DFT results

1. tetragonal YAuBi2 (space group P4/mmm), neutral V_Bi center, 32-atom cell, from the pure elements: vdW-DF-cx (remark: doubtful: it includes the strain energy of another functional's geometry) formation energy 1.01 eV
2. orthorhombic ordered BaSn2.75Ge0.25 (space group Imm2): MACE-MPA-0 (machine-learned potential) formation energy -0.41 eV per atom
3. monoclinic Cu4CdHgSi2O8 (space group Pm): r2SCAN theoretical E_gap 0.00 eV
4. Ti2PtNi2 (space group P4/mbm), (100) surface, 13.4 Å film: HSE06 N(E) within ~0.2 eV of EF 0.376 states/eV per atom